Computed values

crystal, symmetry, theory, remark, formation enthalpy [eV/atom], experimental value
cubic antiperovskite MgCNi3, -, DFT-LDA, -, -0.12, -
orthorhombic MgSnF4, Pmn2_1, DFT-LDA, doubtful: it includes the strain energy of another functional's geometry, -2.93, -
cubic ordered Mg2Sn0.5Si0.5O4, F-43m, SCAN, -, -2.80, -
Mn2FePtCu4, Pmm2, DFT (PBE), doubtful: it includes the strain energy of another functional's geometry, 0.01, -
tetragonal Th2Ag, I4/mcm, PET-OMat-S (machine-learned potential), -, -0.08, -
cubic NiSb (nickel monoantimonide), F-43m, DFT-LDA, -, 0.22, NiSb (P63/mmc): formation enthalpy = -20 kcal/mol (298 K)
tetragonal Fe4Co4CN, P4/mmm, DFT (PBE), doubtful: it includes the strain energy of another functional's geometry, 0.08, -
monoclinic Ga2AlN3, Cm, PBE+D3(BJ), doubtful: it includes the strain energy of another functional's geometry, -0.86, -
tetragonal La2FeAlO6, P4/mmm, DFT (PBE), doubtful: it includes the strain energy of another functional's geometry, -2.87, -
cubic GaY3N4, P-43m, DFT (PBE), -, -1.06, -
NbN, P63mc, PET-OMat-S (machine-learned potential), -, -0.72, "NbN (hexagonal): formation enthalpy = -56.8 kcal/mol, or -1.23 eV/atom"
monoclinic BiSbTe3, Cc, DFT (PBE), -, -0.07, -